Computed values

We ran DFT-LDA on NbMo2CrN2 (space group P4mm) and found that its magnetic moment is 0.3 μB/atom.

We ran DFT (PBEsol) on LaUAs2 (space group P4/mmm) and found that its magnetic moment is 0.6 μB/atom.

When a CuO2Br(11-20) slab (space group R-3m) (t_film = 7.9 Å) is calculated with HSE06 hybrid DFT, the magnetic moment is 0.3 μB/atom.

When the (010) surface of Li3SbNi2O6 (space group C2/m) (8.9 Å film) is calculated with LDA+U, the magnetic moment is 0.3 μB/atom.

When Pt8CoAuZn6 (space group Cmmm) is calculated with r2SCAN meta-GGA, the magnetic moment is 0.1 μB/atom.

When Zr2VC (space group P6_3/mmc) is calculated with r2SCAN meta-GGA, the magnetic moment is 0.4 μB/atom.

When a (11-20) film of CTa2 (about 8 Å thick, with Cr for the outermost Ta) is calculated with DFT-LDA, the magnetic moment is 0.3 μB/atom.

When a (100) surface slab of Sr2Ni3 (≈8 Å thick, Sr → Ca substitution at the outermost Sr sites) is calculated with DFT (PBEsol), the magnetic moment is 0.1 μB/atom.

When Y3MnAl3Si2 (space group P-62m) is calculated with HSE06 hybrid DFT (remark: not the ground state), the magnetic moment is 0.3 μB/atom.

When a Co8Au(001) slab (space group I4/mmm) (t_film = 7.1 Å) is calculated with DFT (PBEsol), the magnetic moment is 1.5 μB/atom.

We ran HSE06 hybrid DFT on a MnFe3Co(010) slab (space group Imm2) (t_film = 5.2 Å) (remark: doubtful: the result may owe much to the strain of another method's geometry) and found that its magnetic moment is 2.9 μB/atom.

We ran DFT (PBEsol) on a LaMnSi(100) slab (space group P4/nmm) (t_film = 4.0 Å) and found that its magnetic moment is 0.6 μB/atom.

When SmTlTe2 (space group R-3m) is calculated with TM, the magnetic moment is 1.3 μB/atom.

When Fe2Co5Ni4Pd (space group C2/m) is calculated with HSE06 hybrid DFT (remark: doubtful: the cells may be in different spin or electronic states, so their differences needn't come from the stated change), the magnetic moment is 1.6 μB/atom.

We ran r2SCAN meta-GGA on a Co3Zn(110) slab (space group P4/mmm) (t_film = 5.3 Å) and found that its magnetic moment is 1.3 μB/atom.

We ran DFT (PBEsol) on the (110) surface of USeTe (space group Pnma) (5.5 Å film) and found that its magnetic moment is 0.7 μB/atom.

We ran DFT (PBEsol) on Sc5Al3Ir4Co2Ni2 (space group Pm) and found that its magnetic moment is 0.1 μB/atom.

We ran DFT-LDA on Tl2MnSnCl6 (space group R-3) (remark: not the ground state) and found that its magnetic moment is 0.5 μB/atom.

When a Sc3MnAl3Si2(10-10) slab (space group P-62m) (t_film = 5.7 Å) is calculated with DFT (PBEsol) (remark: not the ground state), the magnetic moment is 0.2 μB/atom.

When a CrPdP(10-10) slab (space group P-62m) (t_film = 10.9 Å) is calculated with DFT (PBEsol), the magnetic moment is 1.0 μB/atom.

We ran DFT (PBEsol) on PuOF (space group P4/nmm) and found that its magnetic moment is 1.7 μB/atom.

When the (110) surface of Mn5FeCo4 (space group P4/mmm) (4.0 Å film) is calculated with PBEsol+SOC, the magnetic moment is 2.9 μB/atom.

We ran HSE06 hybrid DFT on the (100) facet of Pb2FeTaO6 (lead ferrotantalate) (space group I4/m) (t_film = 8.4 Å) (remark: not the ground state) and found that its magnetic moment is 0.5 μB/atom.

When CoPt3Cu4 (space group P-1) is calculated with HSE06 hybrid DFT, the magnetic moment is 0.3 μB/atom.

We ran r2SCAN meta-GGA on a Ru2Ni3Cu2(11-20) slab (space group R-3m) (t_film = 5.2 Å) and found that its magnetic moment is 0.3 μB/atom.

When an isolated sheet of DySI (space group Pmmn) (layer count 2) is calculated with rVV10 (remark: not the ground state), the magnetic moment is 1.7 μB/atom.

When an isolated sheet of Co2TeO3Cl2 (space group P2_1/m) (layer count 2) is calculated with rVV10, the magnetic moment is 0.8 μB/atom.

When a La2ZnCrO6(11-20) slab (space group R-3) (t_film = 11.1 Å) is calculated with HSE06 hybrid DFT, the magnetic moment is 0.2 μB/atom.

We ran r²SCAN+rVV10 on an IrCo2Ga(110) slab (space group F-43m) (t_film = 4.1 Å) and found that its magnetic moment is 1.1 μB/atom.

When Sc4NbCo5 (space group P4/mmm) is calculated with HSE06 hybrid DFT, the magnetic moment is 0.3 μB/atom.

We ran HSE06 hybrid DFT on a MnCo5Ga2(100) slab (space group I4/mmm) (t_film = 8.0 Å) and found that its magnetic moment is 1.5 μB/atom.

When a (110) surface slab of Hf2Au3 (≈7 Å thick, Au → Cu substitution at the outermost Au sites) is calculated with HSE06 hybrid DFT, the magnetic moment is 0.2 μB/atom.